First-principles data

Task: estimate the HISS result for Ba<sub>Hf</sub> in monoclinic hafnia (μ<sub>tot</sub>(q = -1) = 1 μB, μ<sub>tot</sub>(q = -2) = 0 μB) (remark: one charge is never the lowest (negative U); such values missed their lab check).
Answer: classical (Franck-Condon) emission energy for radiative electron capture at charge -1 2.80 eV and vertical optical ionization energy, electron to the conduction band, initial charge state -2 5.97 eV